KBa<sub>2</sub>O<sub>5</sub>As (space group I4/mcm) | an estimate of Ce³⁺'s light (r2SCAN+U ΔSCF and a learned potential's force constants, scaled to measurement) (remark: in a strongly distorted host) | estimated E<sub>em</sub> (Ce³⁺, 5d→4f) 1.69 eV
YTcSi<sub>2</sub> (yttrium technetium silicide) (space group Cmcm), (061) surface | r2SCAN meta-GGA | electron work function 4.2 eV
intermetallic Rh<sub>6</sub>InAl<sub>4</sub>Sn (space group Pmmm) | r2SCAN meta-GGA | shear modulus 88 GPa | elastic modulus (E) 230 GPa
Sr2Ca4Mn5TiO18 (space group P-3), ion: H, by: interstitial, directions: 3 | a search for hops corrected in HSE06 (with a learned potential, which alone relaxed some or all structures) | 3D migration barrier of interstitial H (HSE06) 0.81 eV